Within transition-state theory on PBEsol with r2SCAN+rVV10's prefactor, a single Cu adatom on Cu(111) at an N coverage of 0.25 ML (remark: not checked against measurements; the added element's arrangement is assumed) is found to have a rate constant k_hop(25 °C) per path, easiest direction of 0.0026 s⁻¹, a rate constant k_hop(100 °C) per path, easiest direction of 3.3 s⁻¹, a rate constant k_hop(250 °C) per path, easiest direction of 11000 s⁻¹ and a rate constant k_hop(400 °C) per path, easiest direction of 1e+06 s⁻¹.

Within DFT (r2SCAN), shear displacement of 1/6[11-2] across the (111) slip plane in Al in Fm-3m, #225 (ε_xx = ε_yy = −2%, with x and y in the plane) (remark: not checked against measurements) is found to have an unstable SFE with out-of-plane relaxation only of 218 mJ/m², a position of the unstable stacking fault as a fraction of the slip vector (normal relaxation only) of 0.62, a τ_max (relaxed only along the normal) of 3.47 GPa and a generalised stacking fault energy at complete slip, with relaxation restricted to the normal direction of 161 mJ/m².